Computed values

Te3As4 in R-3m, +2.4% isotropic strain within the (0001) plane | r²SCAN+D3(BJ) | perpendicular strain ε⊥ along the (0001) normal -3.032 %
GaBiSe2Te in P3m1, +0.8% biaxial strain in the (0001) plane | r²SCAN+D3(BJ) | perpendicular strain ε⊥ along the (0001) normal -0.594 %
Ti3PtS8 in R-3m, +3% biaxial strain in the (0001) plane | HSE06+D3 | perpendicular strain ε⊥ along the (0001) normal -1.620 %
Ti3IrNi3Si5 in R3m, +2% isotropic strain within the (0001) plane | r²SCAN | perpendicular strain ε⊥ along the (0001) normal -1.731 %
CdSnS in P3m1, +2.4% isotropic strain within the (0001) plane | r²SCAN | perpendicular strain ε⊥ along the (0001) normal -2.282 %
Ge7Si4C3 in R3m, +0.8% isotropic strain within the (0001) plane | r²SCAN | perpendicular strain ε⊥ along the (0001) normal -0.277 %
V3Cr3Ge2 in R32, -1.6% isotropic strain within the (0001) plane | r²SCAN | perpendicular strain ε⊥ along the (0001) normal 1.280 %
NbWSe2Te2 in P3m1, +0.5% isotropic strain within the (0001) plane | r²SCAN+rVV10 | perpendicular strain ε⊥ along the (0001) normal -0.230 %
Zr4S2Se5Te in P3m1, +0.75% biaxial strain in the (0001) plane | r²SCAN+D3(BJ) | perpendicular strain ε⊥ along the (0001) normal -0.364 %
LaFCl2 in P6_3/mmc, +0.8% isotropic strain within the (0001) plane | HSE06+D3 | perpendicular strain ε⊥ along the (0001) normal -0.539 %
NbS in P-6m2, +2.25% isotropic strain within the (0001) plane | r²SCAN | perpendicular strain ε⊥ along the (0001) normal -1.418 %
In2Al5Sb6As in R3m, -4.5% isotropic strain within the (0001) plane | HSE06 | perpendicular strain ε⊥ along the (0001) normal 2.561 %
Be2Zn5S7 in R3m, +3% isotropic strain within the (0001) plane | HSE06 | perpendicular strain ε⊥ along the (0001) normal -1.557 %
Ti6O in P-31c, -1% isotropic strain within the (0001) plane | r²SCAN | perpendicular strain ε⊥ along the (0001) normal 0.552 %
In5GaSb5As in P3m1, +0.75% biaxial strain in the (0001) plane | r²SCAN | perpendicular strain ε⊥ along the (0001) normal -0.411 %
Cd7ZnSeTe7 in R3m, +1% biaxial strain in the (0001) plane | r²SCAN | perpendicular strain ε⊥ along the (0001) normal -0.783 %
PtCu5Al4 in P3m1, -1.2% isotropic strain within the (0001) plane | r²SCAN | perpendicular strain ε⊥ along the (0001) normal 0.827 %
BaPb3 in R-3m, +0.8% isotropic strain within the (0001) plane | r²SCAN | perpendicular strain ε⊥ along the (0001) normal -0.457 %
Au2SnSb2 in R-3m, -3% isotropic strain within the (0001) plane | r²SCAN | perpendicular strain ε⊥ along the (0001) normal 5.301 %
LiYbAg2Sb2 in P-3m1, -1.5% isotropic strain within the (0001) plane | r²SCAN | perpendicular strain ε⊥ along the (0001) normal 1.450 %
AuCuIn2Bi4 in P3m1, -1% isotropic strain within the (0001) plane | r²SCAN | perpendicular strain ε⊥ along the (0001) normal 1.250 %
Zr4SnC2Se in P-6m2, -1.5% biaxial strain in the (0001) plane | r²SCAN | perpendicular strain ε⊥ along the (0001) normal 1.036 %
SnGe6Se3Te4 in R3m, -0.75% isotropic strain within the (0001) plane | r²SCAN+rVV10 | perpendicular strain ε⊥ along the (0001) normal 0.934 %
In7Te10 in R32, -0.75% biaxial strain in the (0001) plane | r²SCAN | perpendicular strain ε⊥ along the (0001) normal 0.347 %
Mo2In2C in P6_3/mmc, +2% isotropic strain within the (0001) plane | r²SCAN | perpendicular strain ε⊥ along the (0001) normal -1.124 %
CaMgPH in R-3m, -1% isotropic strain within the (0001) plane | HSE06 | perpendicular strain ε⊥ along the (0001) normal 0.659 %
Hf3S5Te in P3m1, +1.2% isotropic strain within the (0001) plane | r²SCAN+D3(BJ) | perpendicular strain ε⊥ along the (0001) normal -0.556 %
Mo3Ru3Ga2 in R3m, +3% isotropic strain within the (0001) plane | r²SCAN | perpendicular strain ε⊥ along the (0001) normal -2.420 %
Sn6Ge5Si in P3m1, -0.8% isotropic strain within the (0001) plane | r²SCAN | perpendicular strain ε⊥ along the (0001) normal 0.381 %
GeAs4STe6 in P-3m1, +1.5% isotropic strain within the (0001) plane | r²SCAN+rVV10 | perpendicular strain ε⊥ along the (0001) normal -1.711 %
Ni3AuIn2 in P6/mmm, -1.6% biaxial strain in the (0001) plane | r²SCAN | perpendicular strain ε⊥ along the (0001) normal 1.103 %
MgCdZn2S4 in R3m, +0.75% isotropic strain within the (0001) plane | r²SCAN | perpendicular strain ε⊥ along the (0001) normal -0.551 %